First-principles data

crystal, system, method, remark, result
wurtzite GaN, "Be-on-Ga substitution paired with a Si-on-Ga substitution, charge 0, Cs symmetry, local vibrational mode: the 2nd highest of 9, mainly a stretch of N-Si", r²SCAN, may lie within the host's longitudinal optical band, harmonic vibrational frequency shift on substituting ³⁰Si for the defect's ²⁸Si -2.1 cm^-1; Δω_harm (¹⁴N → ¹⁵N at an N site 1.78 Å from the defect Si) -13.0 cm^-1
polar orthorhombic (Pca21) ZrO2 with Nd on 6.25% of the cation sites and compensating vacancies on 1.56% of the O sites, "clamped to the polar phase's (111) plane at +2% biaxial strain, in its own lowest orientation, one quasi-random Zr30Nd2O63 cell", HSE06 on r2SCAN+rVV10 geometries, not checked against measurements; 4f levels left out, calculated bandgap energy (counting any defect levels) 4.88 eV
the gas-phase protolysis W(OH)F5 + H2O → W(OH)2F4 + HF, -, PW6B95-D3(BJ)//ωB97X-D3(BJ), the same calculation in ωB97M-V missed its lab check on transition metals' reaction enthalpies, enthalpy of reaction at 298 K 19.7 kJ/mol
amorphous indium zinc oxide with an atomic In:Zn ratio of 1:3, "O atom (bonded to 1 In and 2 Zn; to 1 In and 3 Zn without the defect; 1.47 Å from the defect) at interstitial H (charge +1; as a hydroxyl; nearest metals Zn at 2.4 Å, Zn at 2.4 Å, Zn at 2.5 Å, Zn at 2.5 Å and In at 3.0 Å)", HSE06 on r2SCAN geometries, such values missed their lab check; a learned potential made the glass; includes a lasting rearrangement of the glass, ¹⁷O quadrupolar coupling constant C_Q -2.92 MHz